First-principles data

1. ordered Fe3Al0.5Ga0.5Si2 in P6/mmm: DFT-r2SCAN E_f -0.19 eV/atom